compound	space group	system	theory	remark	result
Sn4ZrSe10	P-3m1	-	r2SCAN+rVV10	-	hole effective mass (harmonic mean over directions) 0.503 m_e
In2PAs	P-4m2	+2.25% uniaxial strain along [001], other dimensions held	PET-OMat-S (machine-learned potential)	without LO-TO splitting	highest optical phonon frequency at Γ 274 cm-1